First-principles data

We ran HSE06, with r2SCAN's spin-orbit correction on beta-AgGaO₂ and found that its computed energy gap of the photodiode's absorbing layer is 1.78 eV.